Calculated properties

| compound | space group | system | method | calculated band gap [eV] | observed |
|---|---|---|---|---|---|
| Hf2TiSnO8 | Cm | - | mBJ | 4.0 | - |
| LiNbO3-type lithium metatantalate | - | (11-20) surface, 10.4 Å thin film | HSE06@PBE | 5.3 | bulk LiTaO3 (R3c): band gap 4.7 eV |
| ordered In0.5Ga0.5P0.5As0.5 | P3m1, no. 156 | (11-20) surface, 6.2 Å thin film | HSE06@PBE | 1.7 | - |
| VNbCN | P3m1, no. 156 | (11-20) surface, 8.7 Å thin film | PBE | 0.0 | - |